Simulation summary

| compound | symmetry | method | result |
|---|---|---|---|
| HgInPSe | Pmn21 | HSE06 | theoretical lowest direct bandgap 0.66 eV; theoretical electronic band gap E_g with SOC included 0.61 eV |
| Sr₂Ti₃O₈ | C2/m | HSE06 | theoretical lowest direct bandgap 4.66 eV |
| Ag₂MgSnSe₄ | I4̄ | HSE06 | theoretical lowest direct bandgap 1.30 eV; theoretical electronic band gap E_g with SOC included 1.24 eV |
| YRhO₃ | Pnma | HSE06 | theoretical lowest direct bandgap 2.63 eV |